Computed values

[r2SCAN+U] OsTi4La5O18 in R3, No. 146: theoretical density = 6.44 g/cm³
[r²SCAN] CoSi in Pnma, No. 62: volume per atom = 11 Å^3/atom